Formula & Method & Remark & Result \\
\hline
P63/mmc La(0001) on I-42d ZnGeAs2(101) & r²SCAN+rVV10 & this method failed a lab check: work of separation & work of separation (WoS) 2.17 J/m² \\
6H-SiC(0001) contacted by ZrAl$_3$ & DFT-r2SCAN & - & interfacial energy γ 1.95 J/m² \\
Pd on Ga2AsP(001) & DFT-r2SCAN & - & interfacial energy γ -1.31 J/m² \\
Ia$\bar{3}$ Y$_2$O$_3$(110)/R3m GeTe(11$\bar{2}$0) interface & r²SCAN+rVV10 with HSE06 band edges & - & VBO (Y$_2$O$_3$ relative to GeTe) -3.34 eV; CBO (Y$_2$O$_3$ relative to GeTe) 1.63 eV \\